Calculated properties

* Ge2TeSe6 in P-31m, no. 162: LDA density of states within about 0.2 eV of the Fermi level 0.175 states/eV per atom
* WTlCl6 in F-43m, no. 216: PET-MAD-S 1.6 (machine-learned potential) longitudinal speed of sound in a polycrystal 2.109 km/s, transverse speed of sound in a polycrystal 1.085 km/s, elastic Debye temperature 117.5 K
* BaSrHgGe in P-43m, no. 215: SevenNet-l3i5 (machine-learned potential) shear modulus (Hill average) 11.51 GPa, Young's modulus (Hill average) 30.18 GPa, highest zone-centre vibration of the computed cell 109.2 cm⁻¹, energy relative to the F-43m order 21.20 meV/atom, Poisson's ratio (Hill average) 0.311, longitudinal speed of sound in a polycrystal 2.598 km/s
* CaMgIn2Al in I-4m2, no. 119: MACE-MPA-0 (machine-learned potential) bulk modulus 42 GPa
* Mn3AuN in P-4m2, no. 115, +3% biaxial strain in the (110) plane: LDA net magnetic moment 0.00 μB per atom
* AlCo in Pnma, no. 62, on the lattice of TiCo: rev-vdW-DF2 density of states within about 0.2 eV of the Fermi level 1.018 states/eV per atom
* CuV2O6 in P-1, +2% uniaxial strain along [001]: HSE06 calculated band gap 3.52 eV
* Mn2CrSnS6 in R3: SevenNet-0 (machine-learned potential) lowest optical phonon at the zone centre (negative if imaginary) 59.45 cm⁻¹
* Zr3PdNiCuAl3 in P-6, no. 174, +0.75% biaxial strain in the (11-20) plane: HSE06 density of states within about 0.2 eV of the Fermi level 0.427 states/eV per atom, energy relative to the unstrained cell 1.265 meV/atom, mean in-plane stress, positive in tension 1.502 GPa
* RuCo4Cu4 in I4/mmm, no. 139: r²SCAN density 9.426 g/cm³, mean distance to the nearest neighbour 2.467 Å, lattice constant a 7.579 Å, lattice constant c 3.625 Å, mean distance from the Co site to its 12 nearest neighbours 2.521 Å
* CuAs2PtO6 in R3: r2SCAN-L density of states within about 0.2 eV of the Fermi level 0.370 states/eV per atom, spin polarisation near the Fermi level -94.36 %, largest spin moment on one atom 0.570 μB
* In2AlN3 in I4/mmm, no. 139: LDA volume 11.2 Å³ per atom
* Cu2ScAlSe4 in Aem2, no. 39: r²SCAN formation energy -0.91 eV per atom
* Ca5Pt2Sn in I4/mcm: GGA-PBEsol (remark: without LO-TO splitting) highest zone-center phonon frequency 222 cm⁻¹
* Hf2ZrVSe8 in C2/m, no. 12: PBEsol+DMFT largest lasting moment of a d shell in the paramagnet 1.247 μB, largest instantaneous moment of a d shell 2.059 μB, mass enhancement of the quasiparticles 2.018
* TiPt2Se4Te2 in Cm, no. 8: rev-vdW-DF2 density of states within about 0.2 eV of the Fermi level 0.309 states/eV per atom
* YbFe2Ge2 in I4/mmm, no spin: PBEsol+SOC (remark: doubtful: it includes the strain energy of another functional's geometry) energy relative to the ferromagnetic start -69.84 meV per Fe atom
* Zr6MoWN12 in Cm, no. 8: HSE06 calculated band gap 2.53 eV
* BaMgZnGa2 in F222: MACE-MPA-0 (machine-learned potential) transverse speed of sound in a polycrystal 2.136 km/s, elastic Debye temperature 242.9 K
* In4SnC2Se in P-6m2, no. 187: GGA-PBEsol formation energy 0.55 eV per atom
* Nb3Cu in P4/nmm, no. 129: LDA density of states within about 0.2 eV of the Fermi level 0.908 states/eV per atom
* YAP (YAlO3): HSE06+BSE refractive index at 589 nm with excitons 2.033 [measured: refractive index = 1.96]
* Fe7RhNi2 in P3m1, no. 156: PET-OMat-S (machine-learned potential) lowest optical phonon at the zone centre (negative if imaginary) 50.94 cm⁻¹
* Zr3VO in Cmcm, no. 63, spins ferromagnetic: LDA calculated band gap 0.00 eV
* MnFe3PtPd in Pmm2, no. 25: GGA-PBEsol (remark: doubtful; without LO-TO splitting) highest zone-center phonon frequency 251 cm⁻¹
* delafossite PdCoO2 in R-3m: GGA-PBEsol density of states within about 0.2 eV of the Fermi level 0.169 states/eV per atom, mean Fermi velocity 5.071 10⁵ m/s
* CrNbCN in P4/mmm, +2.4% biaxial strain in the (001) plane: SevenNet-l3i5 (machine-learned potential) energy relative to the unstrained cell 22.82 meV/atom, mean in-plane stress, positive in tension 14.28 GPa
* ordered Sn0.25Ge0.125Si0.625 in Imm2, no. 44: PET-MAD-S 1.6 (machine-learned potential) bulk modulus 69 GPa
* FeCoPd4Ni5 in Cm, no. 8: GGA-PBEsol lattice constant a 13.10 Å, lattice constant b 3.648 Å, lattice constant c 5.790 Å, density 10.38 g/cm³, mean distance to the nearest neighbour 2.480 Å, β of the conventional cell 105.3 °
* TaMo6 in I4/mmm, no. 139: EAM (force field) volume 15.9 Å³ per atom
* α-La2WO6: r²SCAN mean electron effective mass 1.51 electron masses
* Ti4AgAl5 in P4/mmm, no. 123: HSE06 density of states within about 0.2 eV of the Fermi level 0.398 states/eV per atom